First-principles data

orthorhombic SmRbGeSe$_{4}$ (P2$_{1}$2$_{1}$2$_{1}$, No. 19) | r2SCAN+rVV10 | average Rb Bader charge 0.84 e | average Sm Bader charge 1.89 e | average Ge Bader charge 1.01 e | average Se Bader charge -0.94 e
orthorhombic CoFeB (Pnma, No. 62) | r2SCAN meta-GGA | average Fe Bader charge 0.65 e | average Co Bader charge -0.09 e | average B Bader charge -0.56 e
tetragonal PtCo$_{3}$La$_{2}$As$_{4}$ (P$\bar{4}$m2, No. 115) | r2SCAN meta-GGA | average La Bader charge 1.56 e | average Co Bader charge -0.01 e | average Pt Bader charge -0.82 e | average As Bader charge -0.57 e
C11H14N4O9 (P21) | r2SCAN+rVV10 | average C Bader charge 0.37 e | average H Bader charge 0.20 e | average O Bader charge -0.74 e | average N Bader charge -0.03 e
triclinic C$_{14}$H$_{14}$N$_{2}$O$_{2}$S$_{2}$ (P$\bar{1}$, No. 2) | r2SCAN+rVV10 | average C Bader charge 0.05 e | average H Bader charge 0.12 e | average O Bader charge -1.38 e | average N Bader charge -1.36 e | average S Bader charge 1.55 e
tetragonal Ga$_{4}$BaGe$_{3}$ (P4/mmm, No. 123) | r2SCAN meta-GGA | average Ba Bader charge 1.25 e | average Ga Bader charge 0.06 e | average Ge Bader charge -0.49 e
triclinic C$_{14}$H$_{20}$AuNS (P$\bar{1}$, No. 2) | r2SCAN+rVV10 | average N Bader charge -1.50 e | average H Bader charge 0.02 e | average Au Bader charge 0.24 e | average C Bader charge 0.08 e | average S Bader charge -0.23 e
Rb2Pb(SeO4)2 (R-3m) | r2SCAN meta-GGA | average Rb Bader charge 0.89 e | average Pb Bader charge 1.55 e | average Se Bader charge 2.95 e | average O Bader charge -1.15 e
tetragonal ZnIr$_{3}$Y$_{2}$Ge$_{4}$ (P$\bar{4}$m2, No. 115) | r2SCAN meta-GGA | average Y Bader charge 1.80 e | average Ir Bader charge -1.39 e | average Zn Bader charge 0.26 e | average Ge Bader charge 0.08 e
Sr2YCu3O7 (Pmmm) | r2SCAN meta-GGA | average Sr Bader charge 1.62 e | average Y Bader charge 2.23 e | average Cu Bader charge 1.12 e | average O Bader charge -1.26 e
tetragonal MgKCl$_{3}$ (P4/mbm, No. 127) | r2SCAN meta-GGA | average K Bader charge 0.88 e | average Mg Bader charge 1.75 e | average Cl Bader charge -0.88 e
tetragonal Ir$_{2}$LaGeP (P4/nmm, No. 129) | r2SCAN meta-GGA | average La Bader charge 1.60 e | average Ir Bader charge -0.82 e | average Ge Bader charge 0.26 e | average P Bader charge -0.23 e
La3AlSn (C2/m) | r2SCAN meta-GGA | average La Bader charge 1.01 e | average Al Bader charge -1.22 e | average Sn Bader charge -1.81 e
rhombohedral ZnFe$_{3}$Sb$_{12}$ (R$\bar{3}$, No. 148) | r2SCAN meta-GGA | average Fe Bader charge 0.06 e | average Zn Bader charge 0.20 e | average Sb Bader charge -0.03 e
RuRh5 (Cmmm) | r2SCAN meta-GGA | average Ru Bader charge 0.24 e | average Rh Bader charge -0.05 e
trigonal InGeAsS (P3m1, No. 156) | r2SCAN+rVV10 | average In Bader charge 1.00 e | average Ge Bader charge 0.19 e | average As Bader charge -0.29 e | average S Bader charge -0.90 e
orthorhombic InFeO$_{3}$ (Pnma, No. 62) | r2SCAN+U | average Fe Bader charge 1.92 e | average In Bader charge 1.96 e | average O Bader charge -1.29 e
orthorhombic InNiMg$_{4}$ (Immm, No. 71) | r2SCAN meta-GGA | average Mg Bader charge 1.42 e | average Ni Bader charge -2.90 e | average In Bader charge -2.78 e
orthorhombic UCs$_{2}$As$_{2}$O$_{9}$ (Pmmn, No. 59) | r2SCAN meta-GGA | average Cs Bader charge 0.92 e | average U Bader charge 3.08 e | average As Bader charge 2.79 e | average O Bader charge -1.17 e
HfZr2C3 (P-3m1) | r2SCAN meta-GGA | average Hf Bader charge 2.06 e | average Zr Bader charge 2.00 e | average C Bader charge -2.02 e
tetragonal Ga$_{3}$Fr (I$\bar{4}$m2, No. 119) | r2SCAN meta-GGA | average Fr Bader charge 0.67 e | average Ga Bader charge -0.22 e
ScHf2Ag (Pmma) | r2SCAN meta-GGA | average Sc Bader charge 1.42 e | average Hf Bader charge -0.02 e | average Ag Bader charge -1.37 e
C12H8B2I2 (C2/m) | r2SCAN+rVV10 | average C Bader charge -0.27 e | average H Bader charge 0.06 e | average B Bader charge 1.74 e | average I Bader charge -0.37 e
tetragonal Ga$_{4}$AgPt$_{3}$Ba$_{2}$ (P$\bar{4}$m2, No. 115) | r2SCAN meta-GGA | average Ba Bader charge 1.30 e | average Pt Bader charge -1.25 e | average Ag Bader charge -0.36 e | average Ga Bader charge 0.38 e
monoclinic BiPt$_{2}$Y$_{2}$Sb (Pm, No. 6) | r2SCAN meta-GGA | average Y Bader charge 1.76 e | average Pt Bader charge -1.52 e | average Bi Bader charge -0.25 e | average Sb Bader charge -0.23 e
monoclinic Zn$_{2}$AgY$_{2}$ (C2/m, No. 12) | r2SCAN meta-GGA | average Y Bader charge 1.55 e | average Ag Bader charge -1.11 e | average Zn Bader charge -1.00 e
monoclinic AlZnAu$_{2}$ (Cm, No. 8) | r2SCAN meta-GGA | average Au Bader charge -1.17 e | average Zn Bader charge 0.53 e | average Al Bader charge 1.81 e
tetragonal YLa$_{2}$Si$_{2}$ (P4/mbm, No. 127) | r2SCAN meta-GGA | average La Bader charge 1.17 e | average Y Bader charge 0.99 e | average Si Bader charge -1.67 e
trigonal ZnCdPbF$_{6}$ (P$\bar{3}$1c, No. 163) | r2SCAN meta-GGA | average Pb Bader charge 1.65 e | average Cd Bader charge 1.50 e | average Zn Bader charge 1.51 e | average F Bader charge -0.78 e
orthorhombic Ni$_{2}$MgSi (Pnma, No. 62) | r2SCAN meta-GGA | average Mg Bader charge 1.62 e | average Ni Bader charge -0.74 e | average Si Bader charge -0.15 e
K2Bi8S13 (C2/m) | r2SCAN+rVV10 | average K Bader charge 0.83 e | average Bi Bader charge 1.35 e | average S Bader charge -0.96 e
orthorhombic Gd$_{4}$C$_{2}$Br$_{3}$ (Pnma, No. 62) | r2SCAN meta-GGA | average Gd Bader charge 1.65 e | average C Bader charge -2.17 e | average Br Bader charge -0.75 e